Calculated properties

Task: estimate the r²SCAN+U result for Ce3VO6 (space group R-3).
Answer: magnetic polarization J 0.39 T and electron spin polarisation at εF 100 %

Q: What does DFT-r2SCAN give for MgCrIn5 (space group #123)?
A: The magnetic polarization J is 0.27 T and the electron spin polarisation at εF is -1 %.